DFT results

At the r2SCAN-D4//rev-vdW-DF2 level, solid Sc(C5HMe4)3 (C5HMe4 has SMILES Cc1c(C)c(C)[cH-]c1C) (R-3 molecular solid, 2 f.u. in each primitive cell, hypothetical packing borrowed from the analogous lutetium compound) (remark: the same calculation in rev-vdW-DF2 missed its lab check on differences between like compounds) shows a static energy of sublimation ΔE_sub, phonons and molecular vibrations excluded of 133.1 kJ mol⁻¹, a solid-to-gas enthalpy change at 298 K of 127.8 kJ mol⁻¹ and a dispersion component (D4) of the static energy of sublimation of 91.7 kJ mol⁻¹.